compound; symmetry; method; result
PdCa3N; Pm-3m; r²SCAN; "perceptual lightness L* 68; color coordinate a* -1; CIELAB b* 1; chroma C* 1"
Ga4CuPd3; R3; r²SCAN; second-order elastic constant C15 0.8 GPa
Co2ZrSiC; Cmcm; r²SCAN; density of states at the Fermi energy 0.29 per eV per atom
Ca3Pa2MgAs6; C2/m; r2SCAN+rVV10; "average QTAIM charge of Ca 1.44 e; average QTAIM charge of Pa 1.93 e; average QTAIM charge of Mg 1.65 e; average QTAIM charge of As -1.64 e"
Bi2PtY6; P-62m; r2SCAN+rVV10; density of states at the Fermi energy 0.55 per eV per atom
Ti3ICl7; Cm; HSE; "calculated smallest direct band-gap energy Eg,dir 1.25 eV; calculated band gap with SOC 1.17 eV"
TiCaGeO5; C2/c; r²SCAN; "per-atom electron population of the occupied O(2p) states 5.0; VBM-referenced center of mass of the occupied O 2p partial DOS -2.15 eV"
Zn5Rh3; Cmmm; r²SCAN; ρλ along the worst axis 26.1 ×10⁻¹⁶ Ω m²